First-principles data

r2SCAN+rVV10 gives the reaction Si-Si + H2 → Si-H + H-Si of one molecule with one Si-Si bond in hydrogenated amorphous silicon carbide (SiC:H) with 42% H (modelled as Si40C44H60) (at one 2.49 Å bond picked for a low product, with the attacked Si bonded to 3 C and 1 Si, and the leaving Si to 1 H, 2 C and 1 Si at angles of 96°, 107° and 119° to the bond) (remark: the glass is a bond-switching model; other bonds change too) a transition-state ΔZPE with respect to the free molecule and the bare glass of 0.13 eV.
r2SCAN+rVV10 predicts that the reaction RuO4 → RuO3* + O* (dissociative adsorption) on clean W(110) (1.13 nm² surface cell) (remark: a structure isn't fully relaxed; other bonds change too; the saddle covers only a later part of the step) has a ZPE(TS) − ZPE(separated reactants) of -0.05 eV.
r2SCAN+rVV10 gives the reaction Si-Si + HF → Si-F + H-Si of one molecule with one Si-Si bond in SiOₓ (amorphous, x = 1.75, cell formula Si₄₀O₇₀) (one typical site, d(Si–Si) = 2.32 Å, attacked Si bound to 3 O + 1 Si, leaving Si to 3 O + 1 Si, ∠(attacked–leaving–neighbor) = 104°, 114°, 115°) (remark: the glass is a bond-switching model; other bonds change too) a transition-state ΔZPE with respect to the free molecule and the bare glass of -0.03 eV.
r2SCAN+rVV10 predicts that the reaction O-Zr(C5H5)(NMe2)2* + O3 → O-Zr(C5H5)(NMe2)(NMeCH2-OOOH)* (oxidant's insertion; following O-H* + ZrCp(NMe2)3 → O-Zr(C5H5)(NMe2)2* + HNMe2; the grafted Zr is bonded to one O of the surface) on α-cristobalite SiO₂(101) with 4.9 Q3 silanols (single Si-OH) per nm² (1.63 nm² surface cell) has a ZPE(TS) − ZPE(separated reactants) of -0.07 eV and a zero-point correction to ΔE_rxn, from the separated reactants to the product of 0.11 eV.
r2SCAN+rVV10 gives the reaction Si-N + HF → Si-F + H-N of one molecule with one Si-N bond in SiOCN (amorphous, 11 at% H, model formula Si₄₀O₄₀N₁₈C₁₀H₁₄) (N bound to 3 Si is displaced from Si with 2 O and 2 N ligands, at a single representative 1.72 Å bond forming Si–N–Si angles of 118° and 118°) (remark: the glass is a bond-switching model; other bonds change too; the highest of 2 saddles; rough, as the saddle's unstable mode wasn't resolved; the attacked bond doesn't fully break) a transition-state ΔZPE with respect to the free molecule and the bare glass of 0.12 eV.
r2SCAN+rVV10 predicts that the reaction Hf-O + H2 → Hf-H + H-O of one molecule with one Hf-O bond in non-crystalline HfSiO₄ (local geometry of one bond selected for a low transition state: length 2.1 Å, Hf–O–Hf angles involving it 97° and 108°, 5 O nearest neighbours at the attacked Hf, 3 Hf at the leaving O) (remark: a learned potential made the glass; rough, as the saddle's unstable mode wasn't resolved; the attacked bond doesn't fully break) has a transition-state ΔZPE with respect to the free molecule and the bare glass of 0.13 eV.
r2SCAN+rVV10 gives the reaction Si-O + HF → Si-F + H-O of one molecule with one Si-O bond in BSG dielectric containing four boron atoms per 15 silicon atoms (represented by Si₃₀B₈O₇₂) (for one representative 1.63 Å Si–O bond, attacked Si coordinated by 4 O, leaving O by 2 Si, Si–O–Si angle 126°) (remark: the glass is a bond-switching model; the highest of 2 saddles) a transition-state ΔZPE with respect to the free molecule and the bare glass of 0.01 eV.
r2SCAN+rVV10 gives the reaction C6H17N2Si* + NH3 → SiMe2(NMe2)2 + NH2* at a full inhibitor layer of bis(dimethylamino)dimethylsilane (bound by SiMe2(NMe2)2 → SiC6H17N2* + ½ H2; 1.9 per nm²) on bare Ru(0001) (1.57 nm² cell) (remark: the reference surface relaxed to a lower form) a ΔZPE‡ relative to the separated reactants of -0.11 eV.
r2SCAN+rVV10 predicts that the reaction Si-O + HBr → Si-Br + H-O of one molecule with one Si-O bond in Si₂₂C₂₂O₃₃H₆₆ model of organosilicate glass (SiCOH) with a methyl-to-silicon ratio of 1 (attack on Si bonded to 3 O and 1 C, cleaving one typical 1.63 Å bond to O that bridges 2 Si at 133°) (remark: the glass is a bond-switching model; rough, as the saddle's unstable mode wasn't resolved) has a transition-state ΔZPE with respect to the free molecule and the bare glass of 0.12 eV.
r2SCAN+rVV10 predicts that the reaction NH3(g) → NH2* + H* (dissociative adsorption; NH2 goes to the Si adatom and H to the Si rest atom) at an adatom and the nearest rest atom (bare Si and bare Si) on clean Si(111)-2×2 with adatoms (1.54 nm² supercell) has a ΔZPE (separated reactants → transition state) of -0.04 eV and a zero-point correction to the reaction energy (from the separated reactants to the product) of -0.01 eV.
r2SCAN+rVV10 gives the reaction La-O + NH3 → La-NH2 + H-O of one molecule with one La-O bond in amorphous LaAlO3 (at one 2.28 Å bond picked for a low transition state, with the attacked La bonded to 6 O, and the leaving O to 3 La at angles of 103° and 114° to the bond) (remark: a learned potential made the glass; other bonds change too; the attacked bond doesn't fully break) a transition-state ΔZPE with respect to the free molecule and the bare glass of 0.02 eV and a zero-point energy correction to the reaction energy (relative to the free gas and the empty glass) of 0.10 eV.
r2SCAN+rVV10 predicts that the reaction SiH2(g) + CH3* → CH2(SiH3)* (insertion in a surface bond) at a surface C atom at a step's edge on H-covered 4H-SiC(0001) with bilayer steps, apart from the reacting sites (neighbouring C capped by H, 2.62 nm² simulation cell) (remark: a structure isn't fully relaxed) has a ZPE(TS) − ZPE(separated reactants) of 0.01 eV, a zero-point vibrational energy (ZPVE) correction to the adsorption energy of the reactant before it reacts of 0.10 eV and a zero-point correction to ΔE_rxn, from the separated reactants to the product of 0.09 eV.
r2SCAN+rVV10 gives the reaction Si-N + H2S → Si-SH + H-N of one molecule with one Si-N bond in non-crystalline Si₃N₄ (for one representative 1.65 Å Si–N bond, attacked Si coordinated by 4 N, leaving N by 2 Si, Si–N–Si angle 129°) (remark: a learned potential made the glass; other bonds change too; the highest of 2 saddles; the attacked bond doesn't fully break; the search may have missed a lower form) a transition-state ΔZPE with respect to the free molecule and the bare glass of 0.15 eV.
r2SCAN+rVV10 gives the reaction Si-CH3 + H2 → Si-H + CH4 of one molecule with one Si-CH3 bond in amorphous carbon-doped silicon oxide (SiCOH) with a methyl/Si molar ratio of one third (represented by Si₃₀C₁₀O₅₅H₃₀) (attack on Si bonded to 3 O and 1 C, cleaving one 1.84 Å bond to C that carries 3 H and 1 Si, at 109°, 110° and 115° to that bond, site chosen for low TS energy) (remark: the glass is a bond-switching model; other bonds change too) a transition-state ΔZPE with respect to the free molecule and the bare glass of 0.14 eV.
r2SCAN+rVV10 predicts that the reaction Si-N + H2O → Si-OH + H-N of one molecule with one Si-N bond in a-SiCN:H with 39 at.% H (modeled as Si₃₆N₂₂C₂₈H₅₄) (for a single 1.75 Å bond selected for its low transition-state energy, attacked Si coordinated by 1 H and 3 N, leaving N by 3 Si at 113° and 122° to that bond) (remark: the glass is a bond-switching model; the highest of 2 saddles) has a transition-state ΔZPE with respect to the free molecule and the bare glass of -0.02 eV.
r2SCAN+rVV10 predicts that the reaction Si-O + HCl → Si-Cl + H-O of one molecule with one Si-O bond in SiCO glass without hydrogen (carbon content 9 at.%, represented by Si₄₂C₁₀O₆₄) (for one representative 1.63 Å Si–O bond, attacked Si coordinated by 4 O, leaving O by 2 Si, Si–O–Si angle 134°) (remark: the glass is a bond-switching model; rough, as the saddle's unstable mode wasn't resolved; the attacked bond doesn't fully break) has a transition-state ΔZPE with respect to the free molecule and the bare glass of 0.13 eV.
r2SCAN+rVV10 predicts that the reaction O-H* + Ru(acac)2(CO)2 → O-Ru(acac)(CO)2* + Hacac (Ru(acac)2(CO)2 = bis(acetylacetonato)dicarbonylruthenium) on amorphous WO₃ with 4.1 OH/nm² (model of the native oxide on W) (1.46 nm² supercell) (remark: one patch of a glass that a learned potential made; the saddle covers only part of the step) has a ΔZPE‡ relative to the separated reactants of 0.06 eV.
r2SCAN+rVV10 predicts that the reaction Si-O + HCl → Si-Cl + H-O of one molecule with one Si-O bond in methylated silica glass (SiCOH) with three Si atoms for every two methyl groups (simulation cell Si₂₇C₁₈O₄₅H₅₄) (attack on Si bonded to 3 O and 1 C, cleaving one typical 1.62 Å bond to O that bridges 2 Si at 150°) (remark: the glass is a bond-switching model; rough, as the saddle's unstable mode wasn't resolved) has a transition-state ΔZPE with respect to the free molecule and the bare glass of 0.13 eV.
r2SCAN+rVV10 predicts that the reaction Ge-O + HF → Ge-F + H-O of one molecule with one Ge-O bond in non-crystalline GeO₂ (at one 1.76 Å bond picked as typical, with the attacked Ge bonded to O at 1.75, O at 1.76, O at 1.77 and O at 1.77 Å, and the leaving O to 2 Ge at an angle of 126° to the bond) (remark: a learned potential made the glass; the attacked bond doesn't fully break) has a transition-state ΔZPE with respect to the free molecule and the bare glass of 0.00 eV and a zero-point energy correction to the reaction energy (relative to the free gas and the empty glass) of 0.10 eV.
r2SCAN+rVV10 gives the reaction Ga-O + H2O → Ga-OH + H-O of one molecule with one Ga-O bond in non-crystalline Ga₂O₃ (local geometry of one bond selected for a low transition state: length 1.89 Å, Ga–O–Ga angles involving it 103° and 118°, 5 O nearest neighbours at the attacked Ga, 3 Ga at the leaving O) (remark: a learned potential made the glass; rough, as the saddle's unstable mode wasn't resolved) a transition-state ΔZPE with respect to the free molecule and the bare glass of 0.03 eV.
r2SCAN+rVV10 gives the reaction Si-O + H2O → Si-OH + H-O of one molecule with one Si-O bond in non-crystalline Na₂Si₂O₅ (single reaction site chosen for low E_product, 1.67 Å bond, first shell of attacked Si: 4 O, of leaving O: 2 Si and 1 Na, θ at O = 92° and 150° relative to the bond) (remark: a learned potential made the glass; other bonds change too; rough, as the saddle's unstable mode wasn't resolved) a transition-state ΔZPE with respect to the free molecule and the bare glass of 0.03 eV.
r2SCAN+rVV10 predicts that the reaction AsH3(g) → AsH2* + H* (dissociative adsorption) at the two atoms of one dimer (bare Si and bare Si) on clean Si(001)-2×1, with one P atom in the nearest like top site that isn't bonded to the site (2.36 nm² cell) has a ZPE(TS) − ZPE(separated reactants) of -0.01 eV and a zero-point correction to ΔE_rxn, from the separated reactants to the product of 0.07 eV.
r2SCAN+rVV10 predicts that the etch step *Ga + *AsH2 + HCl(g) → *Ga-Cl + AsH3(g) (HCl turning AsH2 into AsH3; once the site has reacted with 1 HCl) on GaAs(110), with one OH on each top Ga and one H on each top As (1.35 nm² surface cell) (remark: the saddle covers only a later part of the step; the surface is metastable, as it has a lower form) has a ΔZPE of the transition state relative to the separated reactants of 0.06 eV.
r2SCAN+rVV10 gives the reaction OH* + aniline → NHPh* + H2O (surface group's replacement) on hexagonal wurtzite ZnO(0001) surface hydroxylated with 5.6 bridge-bonded OH per nm² (1.08 nm² surface cell) (remark: the polar slab has an unscreened field) a ZPE(TS) − ZPE(separated reactants) of -0.03 eV.